rev-vdW-DF2 predicts that Nb<sub>2</sub>GeSe<sub>2</sub> (space group R-3m) (-2.4% uniaxial strain along [1-100]) has a volume of 20.4 Å³/atom.